We ran DD-PBE0 on HSE06 geometries on the Cl_{O}–Sc_{Zr} center in monoclinic zirconia (space group P2_1/c, no. 14) (charge -1, spin 1/2, on the O site with 3 Zr at a mean 2.09 Å, about C1 symmetry, nucleus: Zr with 7 O at 2.03 to 2.30 Å, 4.0 Å from the atom with the most spin) (remark: hardly checked against measurements for such a metal; much of the isotropic part may be the PAW potential's error; the isotropic part is numerically unsure by about 3 MHz; the orbital term is left out, and may be large; the isotropic part lacks core polarization) and found that its a_iso(⁹¹Zr) is 4.86 MHz.

When the Ga_{Hf}–La_{Hf} center in ordered Hf0.5Zr0.5O2 (space group Pc, no. 7) (polar orthorhombic phase, Hf and Zr in alternate (001) planes, charge -1, spin 1/2, about C1 symmetry, nucleus: Zr with 7 O at 2.05 to 2.24 Å, 2.24 Å from the atom with the most spin) is calculated with DD-PBE0 on HSE06 geometries (remark: this charge is never the stable one; the isotropic part is numerically unsure by about 3 MHz; the isotropic part lacks core polarization), the a_iso(⁹¹Zr) is 12.9 MHz.